At the GGA-PBE level, the cadmium zinc oxide CdZn$_3$O$_4$ in Cm, no. 8 (-1% uniaxial strain along [100]) shows a cell volume per atom of 13 Å³ per atom.